DFT results

At the r²SCAN+D3(BJ) level, a neutral sulfur antisite on the tin site in TiSnS₂Se₂ (space group P3m1) (24-atom cell, from the pure elements) shows a defect formation enthalpy ΔHf of 2.64 eV.

At the DFT (PBE) level, the neutral oxygen interstitial in CdIn₂Se₄ (space group P-42m) (28-atom cell) shows a maximum change in position of a host atom of 0.536 Å.

According to PET-OMat-S (machine-learned potential), In₂ScSbSe₃Te₃ (space group Imm2) has a ΔHf of -0.47 eV per atom.

At the WC level, K₂AgGaF₆ (space group Fm-3m) shows a ΔHf of -2.38 eV per atom.

At the DFT (PBE) level, the (010) surface of SnGeO4 (space group P21212) (10.2 Å film) shows a γ_surf of 1.07 J m⁻².

At the DFT (LDA) level, CsTlSnCl₆ (space group F-43m) shows a ΔHf of -1.69 eV per atom.

At the DFT (LDA) level, NaNO₂ (010) (space group Imm2) (5.4 Å film) shows a conduction band minimum below the vacuum level of 4.09 eV.

According to DFT (PBEsol), tellurium substituting for sulfur in Ta₄SeS (space group P4mm) (1 in 4) has a substitution energy E_sub of 1.34 eV.

According to DFT (PBEsol), Cs₃Cd₂PbF₉ (space group P-3m1) has an effective mass of electrons of 0.52 mₑ.

According to PET-MAD-S 1.6 (machine-learned potential), Ti₂CN (100) (space group Pmmn) (6.0 Å film) has a γ_surf of 3.44 J m⁻².

At the rev-vdW-DF2 level, the neutral hydrogen interstitial in YSc₂N₃ (space group P-3m1) (36-atom cell) shows a DOS within ~0.4 eV of EF of 0.067 states/eV per atom.

According to r²SCAN+D3(BJ), a two-dimensional (2D) nanosheet of Sb₆SSe₄Te₄ (space group Cm) (2 layers) (remark: doubtful) has a directional harmonic mean hole mass ⟨1/mh*⟩⁻¹ of 0.684 mₑ.

At the DFT (PBEsol) level, the (010) surface of IrPtSi2 (space group P21/m) (5.3 Å film) shows a nearest-neighbor distance averaged over all atoms of 2.350 Å, a film thickness (nucleus to nucleus) of 3.423 Å and a shortest interatomic contact of 2.313 Å.

At the DFT (LDA) level, a two-dimensional (2D) nanosheet of Cd₂Br₃Cl shows a conduction band minimum below the vacuum level of 4.00 eV.

At the PBEsol+D3 level, a two-dimensional (2D) nanosheet of BiSbSeTe₂ (space group R3m) (1 layer) (remark: doubtful) shows a conduction band minimum below the vacuum level of 4.20 eV.

According to DFT (PBE), molybdenum substituting for tantalum in trirutile-type MgTa₂O₆ (1 in 8) has a total magnetization of the cell of 0.999 Bohr magnetons.

At the r²SCAN+D3(BJ)-ATM level, RuB₂ (space group Pmmn) shows a DOS within ~0.2 eV of EF of 0.192 states/eV per atom.

According to BLYP, Ru3Ga (space group P63/mmc) has a magnetic moment of 0.17 Bohr magnetons per atom.

At the MACE-MPA-0+D3(BJ) (machine-learned potential) level, a two-dimensional (2D) nanosheet of Bi₃Sb₃Se₄Te₅ (space group Cm) (1 layer) shows a ΔHf of -0.20 eV per atom.

According to DFT (PBE), a neutral indium antisite on the antimony site in In₃AlP₃Sb (space group Amm2) (32-atom cell) has a mean outward relaxation of the nearest neighbours around the defect of 0.012 Å and a maximum change in position of a host atom of 0.158 Å.

According to rev-vdW-DF2, a two-dimensional (2D) nanosheet of MoSeTe (space group P-3m1) (3 layers) (remark: doubtful) has an ionisation energy of 4.42 eV.

According to DFT (PBE), Ga substituting for Sn (next to 6 Se) in a sheet of Sn2Se3S (1 in 12) has a workfunction of 6.09 eV.

According to DFT (r2SCAN), Mg2Cd2HgTe2Se3 (space group P1) has an average bond length from Se to its 4 closest atoms of 2.648 Å.

According to PET-OMat-S (machine-learned potential), TiTaSiGe (space group Pmn2₁) has a modulus of rigidity (Hill average) of 51.72 GPa and a Young's modulus (Voigt–Reuss–Hill average) of 138.1 GPa.